Crystal, Symmetry, Case, Theory, Result
ZrAl, P4/mmm, +1.6% uniaxial strain along [001], vdW-DF-C09, "near-Fermi-level density of states (DOS, window half-width ≈ 0.2 eV) 0.757 states/eV per atom; mean carrier speed at the Fermi energy 4.884 10⁵ m/s; strain energy 1.352 meV per atom; uniaxial stress (tension positive) 1.373 GPa"
PbSnSbBi, "R3m, No. 160", -, DFT-PBE, "near-Fermi-level density of states (DOS, window half-width ≈ 0.2 eV) 0.534 states/eV per atom; mean carrier speed at the Fermi energy 6.479 10⁵ m/s"